Simulation summary

r²SCAN+rVV10 run on Al(100) + 9.4 O/nm² (adsorbed on the bare surface), surface area of 1.27 nm² per cell (remark: a rebuilt layer, which a real surface needn't reach; from a provisional projection) finished: mean ICOHP for O-Al pairs where the added O binds to 3 Al = -5.24 eV, mean O-Al bond order (ICOBI) for added O bonded to 3 Al = 0.52